## SrCa5Cd4 (P4/mmm)
DFT (r2SCAN) results
Sr 4d partial density of states at the Fermi level per eV per Sr atom: 1.10
Ca 3d partial density of states at the Fermi level per eV per Ca atom: 0.63
Cd 4d partial density of states at the Fermi level per eV per Cd atom: 0.006

## PdRhO4 (P21/c)
DFT (r2SCAN) results
Pd 4d partial density of states at the Fermi level per eV per Pd atom: 0.063
Rh 4d partial density of states at the Fermi level per eV per Rh atom: 0.33
O 2p partial density of states at the Fermi level per eV per O atom: 0.093

## Ba2Au5In3 (P-4m2)
DFT (r2SCAN) results
Ba 5d partial density of states at the Fermi level per eV per Ba atom: 0.32
Au 5d partial density of states at the Fermi level per eV per Au atom: 0.061
In 5s partial density of states at the Fermi level per eV per In atom: 0.057
In 5p partial density of states at the Fermi level per eV per In atom: 0.48

## La5GeBi2 (Pbam)
r2SCAN+rVV10 results
La 5d partial density of states at the Fermi level per eV per La atom: 1.22
La 4f partial density of states at the Fermi level per eV per La atom: 0.085
Ge 4s partial density of states at the Fermi level per eV per Ge atom: 0.029
Ge 4p partial density of states at the Fermi level per eV per Ge atom: 0.15
Bi 6s partial density of states at the Fermi level per eV per Bi atom: 0.006
Bi 6p partial density of states at the Fermi level per eV per Bi atom: 0.069

## SrPt2Sn2 (P21/m)
DFT (r2SCAN) results
Sr 4d partial density of states at the Fermi level per eV per Sr atom: 0.37
Pt 5d partial density of states at the Fermi level per eV per Pt atom: 0.24
Sn 5s partial density of states at the Fermi level per eV per Sn atom: 0.047
Sn 5p partial density of states at the Fermi level per eV per Sn atom: 0.42

## Hf2Zr3In3 (Immm)
DFT (r2SCAN) results
Hf 5d partial density of states at the Fermi level per eV per Hf atom: 0.90
Zr 4d partial density of states at the Fermi level per eV per Zr atom: 0.99
In 5s partial density of states at the Fermi level per eV per In atom: 0.011
In 5p partial density of states at the Fermi level per eV per In atom: 0.18

## Y5Co2Au (I4/mcm)
DFT (r2SCAN) results
Y 4d partial density of states at the Fermi level per eV per Y atom: 0.89
Co 3d partial density of states at the Fermi level per eV per Co atom: 0.45
Au 5d partial density of states at the Fermi level per eV per Au atom: 0.051

## ZrFeCo (Imma)
DFT (r2SCAN) results
Zr 4d partial density of states at the Fermi level per eV per Zr atom: 0.67
Fe 3d partial density of states at the Fermi level per eV per Fe atom: 0.50
Co 3d partial density of states at the Fermi level per eV per Co atom: 0.64